formula & case & method & remark & (+2/0) charge transition level above the VBM of amorphous InGaZnO$_{4}$ [eV] \\
\hline
missing O atom near the interface of amorphous SiO$_{2}$ with amorphous InGaZnO$_{4}$, atomistic model 2 & 1.7 Å into the amorphous SiO2 from interface 1 & DFT-HSE06 & one site in one model; includes a wider rearrangement of the stack; this method missed its lab check & 2.22 \\